{"compound": "Ni2PtAg3Bi6", "space_group": "#148", "method": "HSE06", "density of states within about 0.4 eV of the Fermi energy [states/eV per atom]": 0.306}